First-principles data

When orthorhombic Ca3Ag2Al (space group Cmmm, no. 65) is calculated with HSE06 hybrid DFT, the calculated band gap Eg is 0.00 eV.
We ran WC+SOC on orthorhombic ZrRhPtAu (space group Pmmm, no. 47) and found that its density of states within about 0.2 eV of the Fermi energy is 0.126 states/eV per atom.
We ran PET-MAD-S 1.6 (machine-learned potential) on InCdF3 (space group Pm-3m) and found that its lowest zone-centre optic mode frequency (negative when imaginary) is -84.17 cm-1.
When tetragonal ZnRuAs (space group P4/nmm, no. 129) is calculated with MACE-MPA-0 (machine-learned potential), the volume per atom is 16.5 Å³/atom.
When PbCdBr2I2 (space group C2/m) (+1.12% shear strain between [010] and [001]) is calculated with r2SCAN+D3(BJ) (remark: without LO-TO splitting), the highest-frequency Γ mode without LO–TO splitting is 136 cm-1.
When triclinic Ag2Zn2AlGaSe6 (space group P1, no. 1) is calculated with HSE06 hybrid DFT, the calculated band gap Eg is 1.31 eV.
When BaAuZn2Si (space group I4mm) is calculated with r2SCAN meta-GGA, the ρph(300 K) in the ab plane is 23.59 μΩ-cm, the e-ph resistivity at 300 K (I ∥ c) is 18.03 μΩ-cm, the λep is 0.480 and the electron MFP at 300 K is 7.739 nm.
We ran DFT (PBEsol) on monoclinic Cd2Mg4SOTe4 (space group C2, no. 5) and found that its lowest zone-centre optic mode frequency (negative when imaginary) is 29.68 cm-1.
When monoclinic indium(II) selenide (space group C2/m, no. 12) is calculated with MACE-MPA-0+D3(BJ) (machine-learned potential), the volume per atom is 29.0 Å³/atom.
When tetragonal CaRuCuSi2 (space group I-4m2, no. 119) is calculated with DFT (PBEsol), the bulk modulus K is 119 GPa.
When hexagonal Zr6Ga2P (space group P-62m, no. 189) is calculated with r2SCAN+D3(BJ), the density of states within about 0.2 eV of the Fermi energy is 0.794 states/eV per atom.
In experiments on Li3PO4 (phase not stated), the formation enthalpy is -2095.8 kJ/mol (298.15 K). We ran LAK on cubic trilithium phosphate (space group P-43m, no. 215) and found that its formation energy from the elements is -2.43 eV per atom.
When tetragonal La2ScCu (space group P4mm, no. 99) is calculated with DFT (PBEsol), the formation energy from the elements is -0.04 eV per atom.
When monoclinic V2CP2 (space group C2/m, no. 12) is calculated with rVV10, the formation energy from the elements is -0.38 eV per atom.
We ran HSE06 hybrid DFT on orthorhombic KNaMgZnP2 (space group Pmm2, no. 25) and found that its E_mix (ref. KNaMg2P2 and KNaZn2P2, both P4mm) is -5.334 meV atom⁻¹.
We ran DFT (PBEsol) on Al3BP3As (space group Pmm2) (-0.75% biaxial strain in the (001) plane) (remark: without LO-TO splitting) and found that its highest-frequency Γ mode without LO–TO splitting is 648 cm-1.